Simulation summary

Calculations on tetragonal PbZrO4 (space group I4_1md) with DFT (r2SCAN) yield a largest shear thickness coupling k2 of 0.1 %, a largest clamped film e31f of 0.16 C/m² and a largest harvesting figure of 0.12 GPa.

Calculations on rhombohedral Y3MoO6 (space group R-3) with r2SCAN+U and HSE06 yield a static dielectric constant of 11.2.

With DFT (r2SCAN), we obtain for CaTiGe2O7 (space group C2) (remark: signs depend on the cell's orientation) a second-harmonic coefficient (d14) of -2.78 pm/V, a second-harmonic coefficient (d23) of 2.60 pm/V, a second-harmonic coefficient (d22) of -0.40 pm/V and a second-harmonic coefficient (d16) of -0.08 pm/V.

With r2SCAN+rVV10, we obtain for gamma-palladium dichloride a mean on site force constant (Pd) of 215 N/m and a mean on site force constant (Cl) of 119 N/m.

Calculations on mobile electrons in tetragonal Ca3MgSe4 (space group P4/mmm) with r2SCAN+SOC yield a Seebeck coefficient at 600 K (doping 1e+18 per cm³) of -530 μV/K, a Seebeck coefficient at 600 K (doping 1e+19 per cm³) of -333 μV/K, a Seebeck coefficient at 600 K (doping 1e+20 per cm³) of -153 μV/K and a Seebeck coefficient at 600 K (doping 1e+21 per cm³) of -55 μV/K.

With r2SCAN+U, we obtain for orthorhombic monocalcium ferrite (CaFe2O4) (space group Cmcm) (at 600 K) a cubic forces at classical thermal displacements percent of harmonic of 21, a four phonon percent of heat carrying phonons scattering of 17 and a tunnelling percent of conductivity of 26.

With DFT (r2SCAN), we obtain for α-NbPd3 (remark: without LO-TO splitting) a highest zone-center phonon frequency of 207 cm-1.

Calculations on HfGeS3 (space group Pnma) with r2SCAN+rVV10 yield a rms displacement along one axis at 298 K (Hf) of 0.108 Å, a rms displacement along one axis at 298 K (Ge) of 0.163 Å and a rms displacement along one axis at 298 K (S) of 0.122 Å.